At the r2SCAN+U level, VP2O7 [Fdd2] shows a rms displacement at 298 K (O, a) of 0.111 Å, a rms displacement at 298 K (O, b) of 0.112 Å and a rms displacement at 298 K (O, c) of 0.117 Å.